Calculated properties

When intermetallic Ba2Mg14Cd3 [R-3m, No. 166] is calculated with DFT-r2SCAN, the magnetic moment per atom is 0.00 Bohr magnetons per atom.
We ran DD-RSH-CAM with spin-orbit coupling on cesium strontium iodide (CsSrI3) [Cmcm, No. 63] and found that its calculated lowest direct band-to-band transition energy minus band gap in DD-RSH-CAM is 0.21 eV.
When Mg2NCl [R-3m, No. 166] is calculated with DFT-r2SCAN, the modulus of elasticity in shear is 55 GPa and the Young's modulus E is 136 GPa.
When AcFeO3 [Imma] is calculated with DFT-HSE06, the largest site-resolved magnetic moment is 3.97 μB, the magnetisation μ_0M is 0.00 T and the E(lowest non-FM order) − E(FM) is -245 meV per magnetic atom.
We ran r²SCAN+U on potassium sodium cobalt oxide (KNaCoO3) [C2/c, No. 15] and found that its calculated E_g (direct) is 1.07 eV.
When ordered Ta0.4Nb0.6Te2 [P-3m1, No. 164] is calculated with r²SCAN+D4, the mass density is 7.67 g/cc and the density of states at the Fermi level is 0.603 per eV per atom.
We ran DFT-r2SCAN on titanium nitride (Ti7N3) [R3m, No. 160] and found that its magnetic moment per atom is 0.00 Bohr magnetons per atom.
When CdS2O7 [P21, No. 4] is calculated with DFT-HSE06, the calculated bandgap energy is 6.29 eV.
We ran DFT-r2SCAN on copper zinc aluminum telluride (Cu2ZnAl2Te5) [C2, No. 5] and found that its magnetic moment per atom is 0.00 Bohr magnetons per atom.
When erbium molybdenum aluminum carbide (ErMo2Al4C) [I4/mmm, No. 139] is calculated with DFT-r2SCAN, the mass density is 6.31 g/cc, the E_hull (compound itself excluded from the hull) is 250 meV per atom and the density of states at the Fermi level is 0.51 per eV per atom.
When vanadium molybdenum ruthenium phosphide (V2MoRuP4) [Fmm2, No. 42] is calculated with DFT-r2SCAN, the magnetic moment per atom is 0.00 Bohr magnetons per atom.
We ran r²SCAN+rVV10 on Na2Mn3S4 [Ibam] and found that its magnetic moment per atom is 0.00 Bohr magnetons per atom.